Simulation summary

β-Si3N4(0001) terminated with 6.0 NH2 and 6.0 NH groups per nm², reaction N-H* + SiH2(NHtBu)2 → N-SiH(NHtBu)2* + H2 (first ligand exchange), 1.50 nm² supercell
functional: r2SCAN+rVV10
remark: charges from the smooth valence density
AIM charge of the reacting N atom in the transition structure: -1.89 e
AIM charge of the reacting Si atom in the transition structure: 2.98 e